First-principles data

When a surface Hf atom (bonded to 5 O and N, and to F of the adsorbate; 1.3 Å below the adsorbate-free surface's top heavy atom) beside intact adsorbed SiF4 on aminated monoclinic HfO2(001) (bridging NH2: 3.8 nm⁻², bridging OH: 3.8 nm⁻²) (coverage 0.95 per nm²) is calculated with HSE06 ΔSCF on r2SCAN+rVV10 geometries (remark: its lab check passed, but had no case like this; the surface is metastable, as it has a lower form; less sure for a transition metal in a compound), the Hf 4f7/2 chemical shift referenced to the substrate's own Hf 4f7/2 line is 0.23 eV.